Simulation summary

Within r²SCAN+D4, In₂GaAlO₆ (#146) (under biaxial strain of +2% in the (0001) plane) is found to have a directional harmonic mean hole mass ⟨1/mh*⟩⁻¹ of 2.540 m0.